When tetragonal Cu2NbTi3 (space group P4/mmm) is calculated with vdW-DF-C09, the electronic density of states near the Fermi level (within about 0.2 eV) is 1.434 states/eV per atom.